Calculated properties

compound  space group  case  functional  remark  result
α-Al2O3  R-3c  Bi on Al's site, net spin 1 μB at charge -1 and 0 μB at charge -2  r²SCAN  such values missed their lab check  relaxation energy in charge state -1, from the equilibrium geometry of charge state -2 1.53 eV; Huang–Rhys factor on the q = -1 potential energy surface, starting from the q = -2 structure 35; effective vibrational energy ħΩ of the charge -1 state along the -1/-2 configuration coordinate 36 meV; relaxation energy in charge state -2, from the equilibrium geometry of charge state -1 1.40 eV; Huang–Rhys factor on the q = -2 potential energy surface, starting from the q = -1 structure 30; effective vibrational energy ħΩ of the charge -2 state along the -1/-2 configuration coordinate 38 meV
baddeleyite (zirconium(IV) oxide)  -  N atom occupying an O lattice site (N(O)), on the O site with 3 Zr neighbours at a mean 2.09 Å, net spin 1 μB at charge +4 and 0 μB at charge +3, in a metastable form at charge +3  r²SCAN  it has rearranged away from the named sites; one charge is never the lowest (negative U); from an extrapolated curve; such values missed their lab check  relaxation energy in charge state +4, from the equilibrium geometry of charge state +3 1.56 eV; Huang–Rhys factor on the q = +4 potential energy surface, starting from the q = +3 structure 40
wurtzite AlN  P63mc  Mg on Al's site next to interstitial H, net spin 1 μB at charge +1 and 0 μB at charge 0  r²SCAN  one charge would lose its carrier to a band; from an extrapolated curve; such values missed their lab check  relaxation energy in charge state +1, from the equilibrium geometry of charge state 0 0.29 eV; Huang–Rhys factor on the q = +1 potential energy surface, starting from the q = 0 structure 3.9
beta-trisilicon tetranitride  -  C atom occupying a Si lattice site adjacent to a Ti atom occupying a Si lattice site (C(Si)–Ti(Si)), net spin 0 μB at charge -2 and 1 μB at charge -3, in a metastable form at charge -3  r²SCAN  the spin is unsure; such values missed their lab check  relaxation energy in charge state -2, from the equilibrium geometry of charge state -3 0.72 eV; Huang–Rhys factor on the q = -2 potential energy surface, starting from the q = -3 structure 13; effective vibrational energy ħΩ of the charge -2 state along the -2/-3 configuration coordinate 44 meV; relaxation energy in charge state -3, from the equilibrium geometry of charge state -2 0.70 eV; Huang–Rhys factor on the q = -3 potential energy surface, starting from the q = -2 structure 13; effective vibrational energy ħΩ of the charge -3 state along the -2/-3 configuration coordinate 43 meV
2H-tungsten(IV) sulfide  P6₃/mmc, no. 194  W vacancy (V(W)), net spin 0 μB at charge 0 and 1 μB at charge -1  r²SCAN  such values missed their lab check  relaxation energy in charge state 0, from the equilibrium geometry of charge state -1 0.06 eV; Huang–Rhys factor on the q = 0 potential energy surface, starting from the q = -1 structure 3.6; effective vibrational energy ħΩ of the charge 0 state along the 0/-1 configuration coordinate 16 meV; relaxation energy in charge state -1, from the equilibrium geometry of charge state 0 0.06 eV; Huang–Rhys factor on the q = -1 potential energy surface, starting from the q = 0 structure 3.7; effective vibrational energy ħΩ of the charge -1 state along the 0/-1 configuration coordinate 17 meV
wurtzite zinc monoxide  -  As atom occupying an O lattice site (As(O)), net spin 1 μB at charge +2 and 2 μB at charge +1, in a metastable form at charge +2  r²SCAN  one charge is never the lowest (negative U); one charge would lose its carrier to a band; from an extrapolated curve; such values missed their lab check  relaxation energy in charge state +2, from the equilibrium geometry of charge state +1 0.36 eV; Huang–Rhys factor on the q = +2 potential energy surface, starting from the q = +1 structure 12
cubic diindium trioxide  -  Zn atom occupying an In lattice site (Zn(In)), on the In site with 6 O neighbours at a mean 2.19 Å, net spin 2 μB at charge +1 and 1 μB at charge 0  r²SCAN  the same atoms are lower as another defect; from an extrapolated curve; such values missed their lab check  relaxation energy in charge state +1, from the equilibrium geometry of charge state 0 0.31 eV; Huang–Rhys factor on the q = +1 potential energy surface, starting from the q = 0 structure 6.3
indium gallium zinc oxide  P2/m, no. 10  Li atom occupying a Zn lattice site adjacent to a N atom occupying an O lattice site (Li(Zn)–N(O)), with its cations ordered, on the O site with 2 Ga + 2 Zn neighbours at a mean 2.03 Å, net spin 1 μB at charge +1 and 0 μB at charge 0  DD-r²SCAN  one charge is never the lowest (negative U); such values missed their lab check  relaxation energy in charge state +1, from the equilibrium geometry of charge state 0 1.46 eV; Huang–Rhys factor on the q = +1 potential energy surface, starting from the q = 0 structure 41; effective vibrational energy ħΩ of the charge +1 state along the +1/0 configuration coordinate 32 meV; relaxation energy in charge state 0, from the equilibrium geometry of charge state +1 1.62 eV; Huang–Rhys factor on the q = 0 potential energy surface, starting from the q = +1 structure 44; effective vibrational energy ħΩ of the charge 0 state along the +1/0 configuration coordinate 34 meV